Crystal	System	Theory	Remark	Result
hydroxylated α-cristobalite SiO$_{2}$(101) (single silanols, 4.9 OH/nm²)	surface O atom (bonded to Si, and to Ni of the adsorbate; level with the adsorbate-free surface's top heavy atom) beside the adsorbed product of the step O-H* + NiCp2 → O-Ni(C5H5)* + CpH, 0.61 nm⁻² coverage	PBEsol ΔSCF on r2SCAN+rVV10 geometries	its lab check passed, but had no case like this; the product may have lower forms	core-level O 1s binding energy (from the vacuum level of the adsorbate-free surface, calibrated to one measured line) 536.76 eV; core-level O 1s binding-energy shift (relative to the substrate's own line) -1.19 eV
monoclinic ZrO$_{2}$	Zr self-interstitial (Zr$_{\mathrm{i}}$), net magnetization 0 μB (q = +4), 1 μB (q = +3)	DD-r2SCAN	an unsure charge correction; such values missed their lab check	emission width at 0 K (electron capture at charge +4) 0.53 eV